SCAN+rVV10 gives the (101) surface of Ba2Sr4Bi3O2 (I4/mmm) (14.9 Å film) (remark: doubtful: it includes the strain energy of another functional's geometry) a surface energy per unit area of 0.6 J m-2.

vdW-DF2 predicts that the (10-10) surface plane of hexagonal Y2RhGa3 (P63/mmc) (9.4 Å film) (remark: doubtful: it includes the strain energy of another functional's geometry) has a surface energy per unit area of 0.7 J m-2.

r2SCAN+SOC predicts that the (110) surface plane of tetragonal Sc3HfCu2 (P4/mmm) (4.5 Å film) (remark: doubtful: it includes the strain energy of another functional's geometry) has a surface energy per unit area of 1.3 J m-2.

hybrid DFT (HSE06) gives the (010) surface plane of monoclinic Bi3TeSe3 (P21/m) (10.1 Å film) (remark: doubtful: it includes the strain energy of another functional's geometry) a surface energy per unit area of 0.2 J m-2.

PET-OMat-S (machine-learned potential) predicts that the (101) surface of MnCo3Al2 (P4/mmm) (5.4 Å film) has a surface energy per unit area of 2.6 J m-2.

DFT (PBEsol) predicts that the (110) surface plane of monoclinic Sc4GeTe4 (C2/m) (7.6 Å film) has a surface energy per unit area of 1.1 J m-2.

DFT (PBEsol) predicts that the (010) surface plane of monoclinic ZrTa2C3 (C2/c) (9.6 Å film) has a surface energy per unit area of 3.4 J m-2.

DFT (PBEsol) predicts that the (001) surface of Sc3Hf2N4 (C2/m) (13.4 Å film) has a surface energy per unit area of 2.2 J m-2.

DFT (LDA) predicts that the (110) surface plane of tetragonal Zr2MoCu (P4/mmm) (7.1 Å film) (remark: doubtful: it includes the strain energy of another functional's geometry) has a surface energy per unit area of 2.1 J m-2.

PET-MAD-S 1.6 (machine-learned potential) gives the (100) surface of LaCu2P2 (P4/nmm) (4.2 Å film) a surface energy per unit area of 0.9 J m-2.

MACE-MPA-0 (machine-learned potential) predicts that the (110) surface plane of tetragonal Pt2Au (I4/mmm) (7.9 Å film) has a surface energy per unit area of 1.5 J m-2.

DFT (PBEsol) predicts that the (001) surface of Ag2Cu3 (P4/nmm) (16.4 Å film) has a surface energy per unit area of 1.1 J m-2.